Simulation summary

cristobalite-like germanium diselenide (space group I-42d), Mo_i center, μi = μi(pure element) for every species
functional: rev-vdW-DF2 with HSE06 band edges
remark: a lower state may be missing; not checked against measurements
midgap formation energy: 1.25 eV
q minimizing the formation energy E_f(q) at EF = Eg/2 above the VBM: 0.00 e

sinoite (disilicon dinitride oxide), Mn_Si center, q = 0, S = 3/2, approximately C1 symmetry
functional: DD-PBE0 on HSE06 geometries
total spin population on the Mn atoms: 2.91 electrons
total spin population on the N atoms: -0.06 electrons
total spin population on the O atoms: 0.09 electrons
total spin population on the Si atoms: 0.06 electrons

phosphosilicate glass with one P to eight Si (modelled as Si32P4O74), reaction P-O + HBr → P-Br + H-O of one molecule with one P-O bond, at one 1.6 Å bond picked for a low transition state, with the attacked P bonded to 4 O, and the leaving O to 2 P at an angle of 133° to the bond, with the molecule beside it, before it reacts
functional: r2SCAN+rVV10
remark: the glass is a bond-switching model
d(P–O) between the attacked and leaving atoms: 1.56 Å
internuclear distance r between the attacked phosphorus and the bromine of the attacking molecule: 3.42 Å
separation of the migrating hydrogen from the molecule-derived bromine: 1.69 Å
interatomic distance between the departing O and the migrating H: 2.77 Å

tetragonal Hf2Si (dihafnium silicide) (space group I4/mcm), O_i-V_Hf associate
functional: PBEsol + defect scattering theory
remark: not checked against measurements
orientationally averaged specific residual resistivity (dilute limit): 82.9 μΩ cm per at.%

YAG (YAG), Ce_Al center, Wyckoff 16a site with 6 O neighbours, mean distance 1.92 Å, chemical potentials set to the elemental phases
functional: rev-vdW-DF2 with HSE06 band edges
remark: not converged with the cell's size; not checked against measurements
midgap formation energy: 0.91 eV
q minimizing the formation energy E_f(q) at EF = Eg/2 above the VBM: 1 e

hexagonal NbB2 (niobium diboride) (space group P6/mmm), nickel hopping between interstitial positions
functional: DFT (r2SCAN)
local magnetic moment on Ni in the most stable configuration: 0 μ_B
relaxation volume in the lowest-energy state: 16.4 Å³
closest Ni-B contact in the lowest-energy structure: 1.93 Å

P diffusion along the (11-23)[1-100] symmetric tilt grain boundary in hcp Ru
functional: DFT (PBEsol)
remark: the same calculation in r2SCAN missed its lab check
energy penalty for substitutional occupancy by P relative to its most stable state there: 0.00 eV
energy of the P_Ru–V_Ru pair relative to the most stable P state there: 1.22 eV
energy of interstitial or interstitialcy P above the most favourable P configuration there: 0.14 eV

bare InP(110), surface In atom (bonded to 3 P, and to N of the adsorbate; 0.3 Å below the adsorbate-free surface's top heavy atom) beside intact adsorbed SiMe2(NMe2)2, coverage 0.68 per nm²
functional: HSE06 ΔSCF on r2SCAN+rVV10 geometries
remark: its lab check passed, but had no case like this
In 3d5/2 chemical shift referenced to the substrate's own In 3d5/2 line: 0.06 eV

surface step Nb(CH3)3Cl2* + H* → Nb(CH3)3Cl* + HCl* on the Si-terminated NbSi2(10-12) surface carrying 9.8 preadsorbed H per nm², surface cell area 1.53 nm²
functional: harmonic transition-state theory on optB88-vdW//rev-vdW-DF2
remark: the same calculation in rev-vdW-DF2 missed its lab check on clean surfaces' barriers; the layer rearranges into a higher form than its reference, and a lower one may exist; the barrier may be too low, as DFT didn't follow the whole path; DFT didn't follow the whole path; may be too fast, as any rise to the separated fragments isn't counted
log10 of the forward rate constant in site⁻¹ s⁻¹ at 200 °C and unit coverages: -4.4
log10 of the forward rate constant in site⁻¹ s⁻¹ at 300 °C and unit coverages: -1.2
log10 of the forward rate constant in site⁻¹ s⁻¹ at 400 °C and unit coverages: 1.0

monoclinic ZrO2 (space group P21/c), Cl on O's site, on the O site with 3 Zr neighbours at a mean 2.09 Å, net spin 0 μB at charge +1 and 1 μB at charge 0
functional: hybrid DFT (HSE06)
(1+/0) donor level above the valence band: 4.89 eV
(1+/0) donor level below the conduction band: 0.40 eV

amorphous In-Zn oxide (In:Zn = 5:1), O atom (of a hydroxyl; neighbours In at 2.23 Å (which has 6 O), In at 2.26 Å (5 O), In at 2.28 Å (5 O); H at 0.984 Å; 0.98 Å from the defect) at interstitial H (charge +1; as a hydroxyl; nearest metals In at 2.4 Å, In at 2.6 Å, Zn at 2.8 Å, In at 2.8 Å and In at 2.8 Å)
functional: LAK on r2SCAN geometries
remark: such values missed their lab check; a learned potential made the glass
oxygen-17 quadrupolar coupling C_Q: -5.46 MHz
quadrupolar asymmetry parameter ηQ: 0.38

cubic C (carbon) (space group Fd-3m), Al_C-B_C associate, charge +1, spin 1/2, about Cs symmetry, nucleus: C with 4 C at 1.50 to 1.55 Å, 1.5 Å from the atom with the most spin
functional: DD-PBE0 on HSE06 geometries
remark: probably depends on the cell's size
A_iso(¹³C): -7.38 MHz
anisotropic ¹³C HFC A_aniso (A∥ = A_iso + 2A_aniso): 2.40 MHz
Voronoi atomic spin population ρ: 0.011 electrons

amorphous InGaZnO_x (In/Ga/Zn molar ratio 5/1/6), O atom (bonded to 2 In and 2 Zn; 2.96 Å from the defect) at an O vacancy holding two H (charge 0; as two H on metals; the missing O was bonded to 1 In and 2 Zn; nearest metals Zn at 1.9 Å, In at 2.1 Å, Zn at 2.1 Å, Zn at 2.8 Å and Zn at 3.0 Å)
functional: DFT (r2SCAN)
remark: not checked against measurements; a learned potential made the glass; includes a lasting rearrangement of the glass; with the core hole its sign may differ
initial-state oxygen 1s core-electron binding energy minus its mean value in the film without defects: -0.12 eV
initial-state ΔBE(O 1s) vs. the same atom without the defect: 0.08 eV

the reaction cyclo[C(CH)CCCHCH]* → CHCCHCHCC* on Al-terminated D023-ZrAl3(110)
functional: harmonic transition-state theory on r2SCAN+rVV10//rev-vdW-DF2
remark: the same calculation in rev-vdW-DF2 missed its lab check on barriers
lg(k_fwd/s⁻¹) at 200 °C: -4.2
lg(k_fwd/s⁻¹) at 300 °C: -1.1
lg(k_fwd/s⁻¹) at 400 °C: 1.0
log₁₀ of the backward rate constant kb (s⁻¹) at 300 °C: 4.5

short-circuited ZrN(111)/ZnO(0001)/ZrN(111) capacitor with a wurtzite film and N-terminated electrodes, 8 cation monolayers, single-domain state, abrupt contacts to rs-ZrN strained onto the film
functional: r2SCAN+rVV10
remark: this method missed its lab check; carriers spilled into the film in r2SCAN+rVV10, so barriers and fields reflect a pinned band edge, not the interface; includes any change in the interface's bonding
ΔφBn on switching P from pointing toward the electrode to pointing away from it: 1.45 eV
effective screening length: 0.083 Å

2H-WS2 (P63/mmc) with Sb on 6.25% of the S sites (2.3×10²¹ cm⁻³), bulk layered crystal, periodic array of neutral dopants, at the undoped r2SCAN+rVV10 lattice, no spin-orbit coupling
functional: LAK on r2SCAN+rVV10 geometries
remark: not checked against measurements; its carriers are neither clearly free nor bound
computed change in Eg with doping (host-like valence edge to host-like conduction edge): -0.177 eV